DFT results

crystal & space group & system & functional & mean voltage with Li down to 0.05 V [V] & capacity for Li down to 0.05 V [mAh/g] & change of volume with Li down to 0.05 V [%] \\
\hline
BiLiTe₂ & R-3m, No. 166 & metal: Li, role: anode & r²SCAN+rVV10 & 1.19 & 341 & 80 \\
TaSe₃ (tantalum triselenide) & P2₁/m, No. 11 & metal: Li, role: anode & r²SCAN+D4 & 1.63 & 385 & 101 \\